## RbMoSbO6 [Ima2]
r2SCAN results
depth of the electron polaron state below the conduction band minimum: 1.57 eV
stabilization energy due to electron self-trapping: 0.67 eV
electron self-trapping energy at a metal or metalloid site: 0.67 eV

## alpha-V2O5 [Pmmn]
r2SCAN+rVV10 results
depth of the electron polaron state below the conduction band minimum: 0.50 eV
stabilization energy due to electron self-trapping: 0.14 eV
electron self-trapping energy at a metal or metalloid site: 0.14 eV

## La6MoO12 [R-3]
r2SCAN results
depth of the electron polaron state below the conduction band minimum: 1.73 eV
stabilization energy due to electron self-trapping: 0.80 eV

## Ag2Ti4O9 [C2/m]
r2SCAN results
depth of the electron polaron state below the conduction band minimum: 0.95 eV
stabilization energy due to electron self-trapping: 0.26 eV

## tetragonal spinel LiZnNbO4
r2SCAN results
depth of the electron polaron state below the conduction band minimum: 1.08 eV
stabilization energy due to electron self-trapping: 0.19 eV
electron self-trapping energy at a metal or metalloid site: 0.19 eV

## Pb5Zr4TiO15 [Cm]
r2SCAN results
depth of the electron polaron state below the conduction band minimum: 1.83 eV
stabilization energy due to electron self-trapping: 0.77 eV
electron self-trapping energy at a metal or metalloid site: 0.77 eV

## Na2SnF6 [P4_2/mnm]
r2SCAN results
depth of the electron polaron state below the conduction band minimum: 3.12 eV
stabilization energy due to electron self-trapping: 1.03 eV
electron self-trapping energy at a metal or metalloid site: 1.03 eV

## Mg2CdWO6 [R3]
r2SCAN results
depth of the electron polaron state below the conduction band minimum: 1.39 eV
stabilization energy due to electron self-trapping: 0.47 eV
electron self-trapping energy at a metal or metalloid site: 0.47 eV

## M'-YTaO4
r2SCAN results
depth of the electron polaron state below the conduction band minimum: 1.39 eV
stabilization energy due to electron self-trapping: 0.49 eV

## monoclinic Li2ZrO3 [C2/c]
r2SCAN results
depth of the electron polaron state below the conduction band minimum: 1.70 eV
stabilization energy due to electron self-trapping: 0.36 eV
E_CBM − E_level for an electron self-trapped on zirconium: 1.70 eV

## orthorhombic Lu2Mo3O12
r2SCAN results
depth of the electron polaron state below the conduction band minimum: 1.82 eV
stabilization energy due to electron self-trapping: 0.71 eV

## scheelite HfGeO4
r2SCAN results
depth of the electron polaron state below the conduction band minimum: 2.04 eV
stabilization energy due to electron self-trapping: 0.56 eV